compound & symmetry & functional & bulk elastic modulus [GPa] \\
\hline
InGeAsS & No. 156 & r2SCAN+rVV10 & 33 \\